Simulation summary

When a neutral O vacancy (site 2 of 3) in jadeite (NaAlSi2O6) (C2/c) (40-atom cell) is calculated with HSE06@PBE, the calculated largest energy gap near the Fermi level is 4.923 eV and the calculated E_gap (HOMO-LUMO) is 4.923 eV.